Crystal; Space group; Case; Method; Surface energy [J/m^2]
(001) MgZnSi2O6 surface; C2/c, No. 15; 9.9 Å film; DFT-HSE06; 1.2
(100) Ag2TeI4 surface; I4/m, No. 87; 4.0 Å film; DFT-PBEsol; 0.2